Computed values

According to ωB97M-V//ωB97X-D3(BJ), the gas-phase dissociative ionization e⁻ + 4-CF3C6H4NH2 → C7H5F3N (SMILES [NH]c1ccc(C(F)(F)F)cc1) + H⁺ + 2 e⁻ (parent molecule: 4-(trifluoromethyl)aniline) has a thermochemical threshold Eth(0 K) of 17.44 eV.

According to ωB97M-V//ωB97X-D3(BJ), the gas-phase dissociative ionization e⁻ + Ru(CO)4(CNMe) → Ru(CO)4 + CNMe⁺ + 2 e⁻ (CNMe: methyl isocyanide) (remark: not checked against measurements) has a thermochemical threshold Eth(0 K) of 12.99 eV.

According to ωB97M-V//ωB97X-D3(BJ), the gas-phase dissociative electron attachment e⁻ + SiEtCl3 → SiEtCl2⁻ + Cl (remark: not checked against measurements) has a thermochemical threshold Eth(0 K) of 2.59 eV.

At the PBE0-D3(BJ)//ωB97X-D3(BJ) level, the gas-phase dissociative ionization e⁻ + AlH2(NEtMe) → AlH2⁺ + NEtMe + 2 e⁻ (remark: not checked against measurements) shows a thermochemical threshold Eth(0 K) of 11.02 eV.

At the ωB97M-V//ωB97X-D3(BJ) level, the gas-phase dissociative electron attachment e⁻ + AsMe → As⁻ + CH3 (remark: not checked against measurements) shows a thermochemical threshold Eth(0 K) of 1.61 eV.

At the B2GP-PLYP-D3(BJ)//ωB97X-D3(BJ) level, the gas-phase dissociative electron attachment e⁻ + TeH(SMe) → Te(SMe) + H⁻ (remark: not checked against measurements) shows a thermochemical threshold Eth(0 K) of 1.93 eV.

At the B2GP-PLYP-D3(BJ)//ωB97X-D3(BJ) level, the gas-phase dissociative ionization e⁻ + HfCp2Me2 → HfCp2Me + CH3⁺ + 2 e⁻ (remark: not checked against measurements) shows a thermochemical threshold Eth(0 K) of 12.68 eV.

At the CCSD(T)//ωB97X-D3(BJ) level, gas-phase negative ion formation via e⁻ + YCl3(C2H4) → YCl2(C2H4)⁻ + Cl (remark: not checked against measurements) shows a thermochemical threshold Eth(0 K) of 3.01 eV.